Crystal  Symmetry  Method  Average bond length from Cd to its 12 closest atoms [Å]
Pt4Zn2CdAl  Amm2  r2SCAN  2.786